First-principles data

| compound | space group | case | theory | remark | surface energy per unit area [J/m²] |
|---|---|---|---|---|---|
| AgMg3 (0001) surface | P63/mmc, no. 194 | 7.3 Å thick film | SevenNet-l3i5 (machine-learned potential) | - | 0.51 |
| AuCuSn2 | Imm2 | (010) surface, 10.5 Å film | DFT-PBEsol | - | 1.16 |
| CoAl5 (001) surface | P2/m, no. 10 | 19.4 Å thick film | DFT-PBE | doubtful: it includes the strain energy of another functional's geometry | 0.94 |
| SrCo2P2 (101) surface | I4/mmm, no. 139 | 7.1 Å thick film | DFT-PBEsol | - | 1.28 |
| Hf3Co2Ge3 (001) surface | Cmcm, no. 63 | 6.6 Å thick film | DFT-r2SCAN | doubtful: it includes the strain energy of another functional's geometry | 1.81 |
| IrNiGe2 (100) surface | Pmn21, no. 31 | 3.6 Å thick film | DFT-PBE | - | 1.13 |
| W3Mo2 | Fmmm | (010) surface, 6.8 Å film | DFT-PBE | - | 3.14 |
| NiCuAl2 (110) surface | P4/mmm, no. 123 | 8.3 Å thick film | revPBE | doubtful: it includes the strain energy of another functional's geometry | 1.14 |
| MnFe2Co (110) surface | P4mm, no. 99 | 5.9 Å thick film | DFT-PBEsol | - | 2.99 |
| C49-titanium disilicide (001) surface | - | 8.9 Å thick film | DFT (LDA) | doubtful: it includes the strain energy of another functional's geometry | 1.97 |
| CdGeN2 | P3m1 | (11-20) surface, 9.9 Å film | DFT-PBEsol | - | 0.62 |
| Li2HCl (11-20) surface | R-3m, no. 166 | 15.0 Å thick film | DFT-r2SCAN | - | 0.28 |
| Hg2AsI (11-20) surface | R3m, no. 160 | 6.7 Å thick film | MACE-MPA-0 (machine-learned potential) | - | 0.04 |
| PbSiGe2 (11-20) surface | R3m, no. 160 | 4.2 Å thick film | DFT (LDA) | doubtful: it includes the strain energy of another functional's geometry | 0.77 |
| CoNi4 | C2/m | (001) surface, 10.5 Å film | WC | doubtful: it includes the strain energy of another functional's geometry | 3.02 |
| ordered Cd0.5Zn0.5S0.5Se0.5 (11-20) surface | R3m, no. 160 | 4.0 Å thick film | DFT-r2SCAN | - | 0.28 |